DFT results

When As4Se8Si(311) surface (F-43m, cubic) (terminated by As over a half-occupied layer of Se and As, from the bulk band edges) is calculated with HSE06, the ionization potential is 5.26 eV.
We ran HSE06 on Se_Sb in PtSbTm (F-43m, cubic) (remark: 4f levels left out) and found that its transition level above valence band (+1/0) is 0.61 eV and its transition level below conduction band (+1/0) is 0.00 eV.
We ran r2SCAN on Ga2Pd5Y(001) surface (I4/mmm, tetragonal) (terminated by Ga over 2 Pd) and found that its tensile surface stress averaged over directions is 0.6 N/m.
We ran r2SCAN+rVV10 with HSE06 band edges on Te_Sb in stibnite-type BiSbSe3 and found that its transition level above valence band (+1/-1) is 1.07 eV and its transition level below conduction band (+1/-1) is 0.27 eV.
We ran r2SCAN+rVV10 on a learned potential's paths on interstitial sodium (Na_i) diffusion in Cl4GaNa (P2_12_12_1, orthorhombic) (ion charge: 1, path: the easiest) and found that its migration barrier is 0.16 eV.
We ran r2SCAN on the (111) surface of cubic HfO2 (Fm-3m) (ending in O over Hf) and found that its tensile surface stress averaged over directions is 5.9 N/m.
We ran r2SCAN on cubic spinel In2O4Zn(100) surface (terminated by a half-occupied layer of Zn over In2O4, from the bulk band edges) and found that its electron affinity is 4.35 eV.
We ran HSE06 on Al on Si's site next to P on Si's site in Si2N2O (Cmc21) and found that its net spin moment (charge +1) is 1 μB, its net spin moment (charge 0) is 0 μB and its net spin moment (charge -2) is 0 μB.